DFT results

an isolated pair of neutral Cl and Sb atoms, lowest electronic state found, relative to the separate atoms by scalar-relativistic PBE0 (remark: not checked against measurements) → interaction energy (1.2 Å apart) 66.41 eV, interaction energy (1.3 Å apart) 44.02 eV, interaction energy (1.4 Å apart) 28.28 eV, interaction energy (1.5 Å apart) 17.36 eV, interaction energy (1.6 Å apart) 9.903 eV, interaction energy (1.8 Å apart) 1.593 eV
Na + Se system (two neutral atoms in free space), lowest-energy electronic solution found, vs. two non-interacting atoms by scalar-relativistic r²SCAN (remark: not checked against measurements) → interaction energy (1.8 Å apart) 1.399 eV, interaction energy (2 Å apart) -0.590 eV, interaction energy (2.2 Å apart) -1.807 eV
Ne + Te system (two neutral atoms in free space), lowest-energy electronic solution found, vs. two non-interacting atoms by scalar-relativistic ωB97M-V (remark: not checked against measurements) → interaction energy (1.1 Å apart) 55.65 eV, interaction energy (1.2 Å apart) 35.13 eV, interaction energy (1.3 Å apart) 22.54 eV, interaction energy (1.4 Å apart) 14.73 eV, interaction energy (1.5 Å apart) 9.827 eV, interaction energy (1.6 Å apart) 6.714 eV
Be + Zr system (two neutral atoms in free space), lowest-energy electronic solution found, vs. two non-interacting atoms by scalar-relativistic MP2 (remark: not checked against measurements) → interaction energy (1.4 Å apart) 5.903 eV, interaction energy (1.5 Å apart) 4.017 eV, interaction energy (1.6 Å apart) 2.692 eV, interaction energy (1.8 Å apart) 1.044 eV, interaction energy (2 Å apart) 0.442 eV, interaction energy (2.2 Å apart) 0.005 eV
Sc + Pd system (two neutral atoms in free space), lowest-energy electronic solution found, vs. two non-interacting atoms by scalar-relativistic CCSD(T) (remark: not checked against measurements) → interaction energy (0.3 Å apart) 6637.2 eV, interaction energy (0.35 Å apart) 4452.8 eV, interaction energy (0.4 Å apart) 3111.7 eV, interaction energy (0.45 Å apart) 2244.8 eV, interaction energy (0.5 Å apart) 1658.9 eV, interaction energy (0.6 Å apart) 956.5 eV
Zn + Cs system (two neutral atoms in free space), lowest-energy electronic solution found, vs. two non-interacting atoms by scalar-relativistic r²SCAN (remark: not checked against measurements) → interaction energy (3.5 Å apart) -0.018 eV, interaction energy (3.75 Å apart) -0.085 eV
Zr + Re system (two neutral atoms in free space), lowest-energy electronic solution found, vs. two non-interacting atoms by scalar-relativistic MP2 (remark: not checked against measurements; lacks spin-orbit coupling, which matters here; far from CCSD(T), as second order isn't enough) → interaction energy (1.4 Å apart) 23.39 eV, interaction energy (1.5 Å apart) 10.40 eV, interaction energy (1.6 Å apart) 2.527 eV, interaction energy (1.8 Å apart) -4.760 eV
As + Cd system (two neutral atoms in free space), lowest-energy electronic solution found, vs. two non-interacting atoms by scalar-relativistic LDA (remark: not checked against measurements) → interaction energy (2.2 Å apart) -0.260 eV, interaction energy (2.4 Å apart) -0.492 eV, interaction energy (2.6 Å apart) -0.641 eV
Al + Hg system (two neutral atoms in free space), lowest-energy electronic solution found, vs. two non-interacting atoms by scalar-relativistic ωB97M-V (remark: not checked against measurements) → interaction energy (0.6 Å apart) 853.8 eV, interaction energy (0.7 Å apart) 510.5 eV, interaction energy (0.8 Å apart) 320.4 eV, interaction energy (0.9 Å apart) 205.2 eV, interaction energy (1 Å apart) 130.6 eV, interaction energy (1.1 Å apart) 83.88 eV
an isolated pair of neutral Os and Bi atoms, lowest electronic state found, relative to the separate atoms by scalar-relativistic CCSD(T) (remark: not checked against measurements) → interaction energy (0.45 Å apart) 8217.4 eV, interaction energy (1 Å apart) 380.0 eV, interaction energy (1.1 Å apart) 244.9 eV
an isolated pair of neutral Na and P atoms, lowest electronic state found, relative to the separate atoms by scalar-relativistic Hartree-Fock (remark: not checked against measurements) → interaction energy (0.1 Å apart) 12207.4 eV, interaction energy (0.125 Å apart) 8575.1 eV, interaction energy (0.15 Å apart) 6332.3 eV, interaction energy (0.2 Å apart) 3749.5 eV, interaction energy (0.25 Å apart) 2364.0 eV, interaction energy (0.3 Å apart) 1569.1 eV
an isolated pair of neutral Ar and K atoms, lowest electronic state found, relative to the separate atoms by scalar-relativistic CCSD(T) (remark: not checked against measurements) → interaction energy (0.15 Å apart) 11832.3 eV, interaction energy (0.2 Å apart) 6801.7 eV, interaction energy (0.25 Å apart) 4360.1 eV, interaction energy (0.3 Å apart) 2975.5 eV, interaction energy (0.35 Å apart) 2047.7 eV, interaction energy (0.4 Å apart) 1457.0 eV
an isolated pair of neutral Zn and Lu atoms, lowest electronic state found, relative to the separate atoms by scalar-relativistic MP2 (remark: not checked against measurements; less sure, as one determinant describes the pair poorly) → interaction energy (2 Å apart) 3.085 eV
Ti + Re system (two neutral atoms in free space), lowest-energy electronic solution found, vs. two non-interacting atoms by scalar-relativistic Hartree-Fock (remark: not checked against measurements; lacks spin-orbit coupling, which matters here) → interaction energy (1.6 Å apart) 9.362 eV, interaction energy (1.8 Å apart) 5.014 eV, interaction energy (2 Å apart) 3.006 eV
an isolated pair of neutral He and Te atoms, lowest electronic state found, relative to the separate atoms by scalar-relativistic r²SCAN (remark: not checked against measurements) → interaction energy (0.8 Å apart) 57.92 eV, interaction energy (0.9 Å apart) 36.07 eV, interaction energy (1 Å apart) 22.59 eV, interaction energy (1.1 Å apart) 14.31 eV, interaction energy (1.2 Å apart) 9.249 eV, interaction energy (1.3 Å apart) 6.157 eV
an isolated pair of neutral Sc and Ga atoms, lowest electronic state found, relative to the separate atoms by scalar-relativistic CCSD(T) (remark: not checked against measurements) → interaction energy (0.2 Å apart) 11867.1 eV, interaction energy (0.25 Å apart) 7219.2 eV, interaction energy (0.3 Å apart) 4663.7 eV, interaction energy (0.35 Å apart) 3185.5 eV, interaction energy (0.4 Å apart) 2278.3 eV, interaction energy (0.45 Å apart) 1646.3 eV